Simulation summary

Crystal & Symmetry & Theory & Distance to the next valence band [eV] \\
\hline
CaSn3Cl8 & R-3m, #166 & r²SCAN+rVV10 & 0.11 \\
SrPbBr2F2 & P4mm, #99 & r2SCAN & 0.24 \\